Calculations on a neutral Sn atom on Ga's site in (2×2) reconstruction of clean GaAs(111)B (1.66 nm² supercell) with RPBE//r2SCAN+rVV10 (remark: r2SCAN+rVV10 missed its lab check) yield a subsurface segregation energy from layer 6 to layer 2, negative if favored of -0.26 eV and a segregation energy from the sixth to the fourth atomic layer, negative if favourable of -0.08 eV. With rev-vdW-DF2//r2SCAN+rVV10, we obtain for a neutral Te atom on Ge's site in Cl-covered Ge(110) (1.36 nm² cell) (remark: r2SCAN+rVV10 missed its lab check; includes the strain of a crowded layer; the dopant has lost some of that site's bonds) a subsurface segregation energy from layer 6 to layer 2, negative if favored of -1.53 eV. With HSE06-D3(BJ)//r2SCAN+rVV10, we obtain for a neutral Zn atom on In's site in clean InAs(111)B-2×2 (1.92 nm² cell) (remark: r2SCAN+rVV10 missed its lab check) a subsurface segregation energy from layer 6 to layer 2, negative if favored of 0.05 eV and a segregation energy from the sixth to the fourth atomic layer, negative if favourable of 0.04 eV. Calculations on a neutral Be atom on Ga's site in (2×2) reconstruction of clean GaAs(111)B (1.66 nm² supercell) with RPBE//r2SCAN+rVV10 (remark: r2SCAN+rVV10 missed its lab check) yield a subsurface segregation energy from layer 6 to layer 2, negative if favored of -0.02 eV and a segregation energy from the sixth to the fourth atomic layer, negative if favourable of 0.05 eV. With HSE06-D3(BJ)//r2SCAN+rVV10, we obtain for a neutral Ga atom on Al's site in hydrogen-covered AlN(000-1) (H adatoms at 0.75 per surface atom, 1.00 nm² cell) (remark: r2SCAN+rVV10 missed its lab check) a subsurface segregation energy from layer 6 to layer 2, negative if favored of -0.09 eV and a segregation energy from the sixth to the fourth atomic layer, negative if favourable of -0.01 eV. Calculations on a neutral As atom on N's site in bare AlN(0001) with a (2×2) Al adatom reconstruction (cell area 1.00 nm²) with rev-vdW-DF2//r2SCAN+rVV10 (remark: r2SCAN+rVV10 missed its lab check; includes a rearrangement of the surface) yield a segregation energy from the sixth atomic layer to the second atomic layer (negative if favourable) of -2.70 eV and a segregation energy from the sixth atomic layer to the fourth atomic layer (negative if favourable) of -0.69 eV.